Calculated properties

Crystal  Symmetry  Case  Method  Remark  E_form [eV/atom]
Ti-Ag-Ga compound Ti5Ag3Ga2  No. 156  -  rev-vdW-DF2  doubtful: it includes the strain energy of another functional's geometry  -0.05
tin tungsten selenide (Sn3WSe8)  No. 166  -  rMS-RPBEl  doubtful: it includes the strain energy of another functional's geometry  -0.20
chromium silver zinc sulfide (Cr4AgZnS8)  No. 216  -  DFT-PBEsol  -  -0.67
magnesium zirconium tantalum nitride (Mg2ZrTaN4)  No. 74  Imma chemical order, 62% hetero-pairs  hybrid DFT (HSE06)  doubtful: it includes the strain energy of another functional's geometry  -1.27
Sn2Zn3Te2O3  P1  -  DFT-PBEsol  -  -0.80
AgAsCu2SSe3  No. 8  -  MACE-MPA-0 (machine-learned potential)  -  -0.15
WIr2Co  Amm2  -  DFT (LDA)  doubtful: it includes the strain energy of another functional's geometry  -0.28
Ir-Ni-Cu compound IrNiCu2  No. 12  -  r²SCAN+rVV10  doubtful: it includes the strain energy of another functional's geometry  0.07
Ag2MgS2Se2Si  No. 5  -  DFT-PBEsol  -  -0.56
Ti2SiGe3  C2  -  AM05  doubtful: it includes the strain energy of another functional's geometry  -0.56
Li-Au-Al compound LiAu2Al  No. 225  -  hybrid DFT (HSE06)  -  -0.56
CO2  P42/mnm  -  DFT (LDA)  -  -1.37